Al5InSbAs5 (Cm) | r²SCAN | energy of formation: -0.26 eV/atom
orthorhombic W₂Mo (Cmme, no. 67) | PET-OMat-S (machine-learned potential) | energy of formation: 0.00 eV/atom
tetragonal GaAgSe₂ (P4̄m2, no. 115) | rev-vdW-DF2 | energy of formation: -0.37 eV/atom; vs expt.: GaAgSe2 (I-42d): formation enthalpy -239.4 kJ/mol, or -0.6203 eV/atom (298 K, EMF)
Zn2Sn2AsBiSb2 (C2) | SevenNet-l3i5 (machine-learned potential) | energy of formation: -0.06 eV/atom
cubic RhZr₃ (Pm3̄n, no. 223) | TM | energy of formation: -0.30 eV/atom
Ca6InGaO2 (Fm-3m) | PBEsol | energy of formation: -1.44 eV/atom
rhombohedral AlRbSbH (R3m, no. 160) | r²SCAN | energy of formation: -0.45 eV/atom
monoclinic InSc₅N₆ (P2/m, no. 10) | AM05 (remark: doubtful: it includes the strain energy of another functional's geometry) | energy of formation: -1.57 eV/atom
rhombohedral ZnCuPdLa (R3m, no. 160) | SevenNet-l3i5 (machine-learned potential) | energy of formation: -0.54 eV/atom
cubic Zn₂ZrHf (Fm3̄m, no. 225) | SOGGA | energy of formation: -0.26 eV/atom
monoclinic Zn₃Ge₃P₃SbAs₂ (Cm, no. 8) | MACE-MPA-0 (machine-learned potential) | energy of formation: -0.16 eV/atom
rhombohedral PtTi₂N (R3̄m, no. 166) | PET-OMat-S (machine-learned potential) | energy of formation: -1.30 eV/atom